Ba3Sr3O2Se4 in C2
functional: r²SCAN
mean electron effective mass: 0.60 electron masses

Bi3Br4SbTe4 in Cm
functional: rVV10
remark: doubtful
mean electron effective mass: 0.45 electron masses

Al4TeSeS2Br4 in P1
functional: DFT-LDA
remark: doubtful
mean electron effective mass: 0.47 electron masses

ordered Al0.5Ga1.5Te3 in P1
functional: r²SCAN
mean electron effective mass: 0.25 electron masses

HfPbSe3 in P-1
functional: r²SCAN
mean electron effective mass: 0.35 electron masses

gallium antimonate (GaSbO4) in F-43m
functional: optB86b-vdW
mean electron effective mass: 0.28 electron masses

Mg3O8Sn3Zn2 in P4mm
functional: GGA-PBEsol
mean electron effective mass: 0.34 electron masses

CGeO6Sn in P312
functional: r²SCAN
mean electron effective mass: 0.23 electron masses

BaBiCdF in P4/nmm
functional: r²SCAN
mean electron effective mass: 0.18 electron masses

MgZn3S2Te2 in R3m
functional: GGA-PBEsol
mean electron effective mass: 0.13 electron masses

Fr3At2IBr3Cl3 in Cm
functional: TASK
remark: doubtful
mean electron effective mass: 2.88 electron masses

Al5P2AsBi2 in I-4m2
functional: revTPSS
mean electron effective mass: 0.21 electron masses

Br2Cl2Cs2Ge in I4/mmm
functional: r²SCAN
mean electron effective mass: 0.28 electron masses

AlMg2NbO6 in Fm-3m
functional: r2SCAN+rVV10
mean electron effective mass: 0.35 electron masses

AlO6Sc2Y in R3
functional: r2SCAN+D3(BJ)-ATM
mean electron effective mass: 2.02 electron masses

LiNOZr in Pmmn
functional: DFT-LDA
mean electron effective mass: 0.68 electron masses

Ge2Si3Sn in Imm2
functional: HISS
mean electron effective mass: 0.27 electron masses

NO2TaZn in I4/mcm
functional: r2SCAN+D3(BJ)
mean electron effective mass: 0.18 electron masses

SnZnS2 in R3m
functional: DFT-LDA
mean electron effective mass: 0.40 electron masses

Ca2GaO6Sb in I4/m
functional: mBEEF
mean electron effective mass: 0.34 electron masses

ordered Cd0.75Zn0.25Te in P3m1
functional: LMBJ
mean electron effective mass: 0.15 electron masses

F6SrZn2 in P-31m
functional: optB88-vdW
mean electron effective mass: 0.53 electron masses

NbRuP in F-43m
functional: GGA-PBEsol
remark: doubtful: the gap is so narrow that the bands may be inverted
mean electron effective mass: 0.27 electron masses

SrCaO2 in I41/amd
functional: revTPSS
mean electron effective mass: 0.53 electron masses